First-principles data

Ru substituting for Si at the (110) twin boundary in MnP-type NiSi, substituting for Si 1.9 Å from the boundary plane, one solute atom per 0.68 nm² by DFT (r2SCAN) (remark: not checked against measurements) -> impurity segregation energy with respect to a substitutional lattice site in bulk NiSi (negative if bound) -0.53 eV